NTa in P-62m, vacancy-mediated migration of La, replacing tantalum, with a tantalum-site vacancy as its partner by optB86b-vdW on r2SCAN geometries (remark: the same calculation in r2SCAN missed its lab check; may not be converged with the cell's size; a structure wasn't relaxed in its final electronic state) -> activation energy of diffusion at a fixed vacancy concentration 4.75 eV
ZrSi2 in Cmcm, Ru migration by the vacancy mechanism, on Zr's site, paired with a vacancy of Zr, axes c < a < b by RPBE on r2SCAN geometries (remark: the same calculation in r2SCAN missed its lab check) -> activation energy of diffusion at a fixed vacancy concentration 3.31 eV
B2Ti in P6/mmm, vacancy-mediated migration of vanadium, replacing titanium, with a titanium-site vacancy as its partner by RPBE on r2SCAN geometries (remark: the same calculation in r2SCAN missed its lab check; may not be converged with the cell's size) -> activation energy of diffusion at a fixed vacancy concentration 5.64 eV
CTa2 in P-3m1, vacancy-mediated migration of Zn, replacing tantalum, with a tantalum-site vacancy as its partner by RPBE on r2SCAN geometries (remark: the same calculation in r2SCAN missed its lab check) -> activation energy of diffusion at a fixed vacancy concentration 2.69 eV
Mo3Si in Pm-3n, vacancy-mediated migration of Ga, replacing molybdenum, with a molybdenum-site vacancy as its partner by r²SCAN (remark: this method missed its lab check; an upper bound) -> activation energy of diffusion at a fixed vacancy concentration 1.78 eV
IrSi in Pnma, Ca migration by the vacancy mechanism, on Si's site, paired with a vacancy of Si, axes b < a < c by optB86b-vdW on r2SCAN geometries (remark: the same calculation in r2SCAN missed its lab check; the whole cell distorts, so it may depend on the cell's size; may not be converged with the cell's size; an upper bound) -> activation energy of diffusion at a fixed vacancy concentration 0.44 eV
Pd2Si in P-62m, Ni migration by the vacancy mechanism, on Pd's site, paired with a vacancy of Pd by r²SCAN (remark: this method missed its lab check) -> activation energy of diffusion at a fixed vacancy concentration 1.09 eV
AlMo3 in Pm-3n, vacancy-mediated migration of La, replacing molybdenum, with a molybdenum-site vacancy as its partner by r²SCAN (remark: this method missed its lab check) -> activation energy of diffusion at a fixed vacancy concentration 2.32 eV
AlIr in Pm-3m, vacancy-mediated migration of Os, replacing iridium, with an iridium-site vacancy as its partner by optB86b-vdW on r2SCAN geometries (remark: the same calculation in r2SCAN missed its lab check; an upper bound) -> activation energy of diffusion at a fixed vacancy concentration 5.58 eV
NV2 in P-31m, vacancy-mediated migration of Ag, replacing vanadium, with a vanadium-site vacancy as its partner by optB86b-vdW on r2SCAN geometries (remark: the same calculation in r2SCAN missed its lab check) -> activation energy of diffusion at a fixed vacancy concentration 2.18 eV
CoSi2 in Fm-3m, Cr migration by the vacancy mechanism, on Co's site, paired with a vacancy of Co by optB86b-vdW on r2SCAN geometries (remark: the same calculation in r2SCAN missed its lab check; an upper bound) -> activation energy of diffusion at a fixed vacancy concentration 1.26 eV
CZr in Fm-3m, vacancy-mediated migration of Ge, replacing carbon, with a carbon-site vacancy as its partner by optB86b-vdW on r2SCAN geometries (remark: the same calculation in r2SCAN missed its lab check) -> activation energy of diffusion at a fixed vacancy concentration 2.96 eV
NNb in P-6m2, vacancy-mediated migration of Zn, replacing niobium, with a niobium-site vacancy as its partner by PBEsol on r2SCAN geometries (remark: the same calculation in r2SCAN missed its lab check) -> activation energy of diffusion at a fixed vacancy concentration 2.01 eV
NbSi2 in P6222, vacancy-mediated migration of Pt, replacing silicon, with a silicon-site vacancy as its partner by optB86b-vdW on r2SCAN geometries (remark: the same calculation in r2SCAN missed its lab check) -> activation energy of diffusion at a fixed vacancy concentration 0.52 eV
Ru2Al3 in I4/mmm, Be migration by the vacancy mechanism, on Al's site, paired with a vacancy of Al by RPBE on r2SCAN geometries (remark: the same calculation in r2SCAN missed its lab check) -> activation energy of diffusion at a fixed vacancy concentration 0.88 eV
WSi2 in I4/mmm, Ca migration by the vacancy mechanism, on Si's site, paired with a vacancy of Si by PBEsol on r2SCAN geometries (remark: the same calculation in r2SCAN missed its lab check; may not be converged with the cell's size) -> activation energy of diffusion at a fixed vacancy concentration 0.49 eV